DFT results

a Ge dangling bond (backed by two Ge and one O) near the interface of Al2O3 on Ge(001) (0.3 Å into the Ge from interface 2, the lower (001) face of Ge against Al2O3, total charge 0, reaction: Ge• + HF → Ge-F + H) was studied in r2SCAN+rVV10 (remark: one path at one site in one model; the released atom ends up bonded, not free; a doubtful saddle; no saddle lies above both ends; not checked against measurements), where its barrier height for the reverse reaction equals 0.23 eV.
The etch step (*O)Si(CH3)3 + HF(g) + NH3(g) → *OH + NH3(g) + SiF(CH3)3(g) (HF breaking the last Si-O back bond, with NH3 as the proton's relay) on α-cristobalite SiO2(101) with 4.9 single silanols per nm² (1.63 nm² cell) was studied in RPBE//r2SCAN+rVV10 (remark: r2SCAN+rVV10 missed its lab check on barriers; a higher saddle may lie on the way; a lower path may exist; other bonds change too; the saddle covers only a later part of the step; the saddle covers only part of the step), where its activation energy of the reverse reaction starting from the adsorbed products equals 1.31 eV.
Within HSE06, regular O atom near the a-HfO2/a-InGa3Zn2O8 interface (0.9 Å into the amorphous HfO2 from interface 2, total charge +1, reaction: O-H → H on another O, sought towards the channel's middle) (remark: one path at one site in one model; not checked against measurements) is found to have a barrier height for the reverse reaction of 0.73 eV.
a regular O atom near the interface of amorphous Al2O3 on amorphous InGaZnO4 (3.9 Å into the amorphous InGaZnO4 from interface 2, total charge +1, reaction: O-H → H on another O, sought towards the channel's middle) was studied in r2SCAN (remark: one path at one site in one model; may include a change elsewhere in the stack; the products have a lower arrangement; not checked against measurements), where its barrier height for the reverse reaction equals 0.73 eV.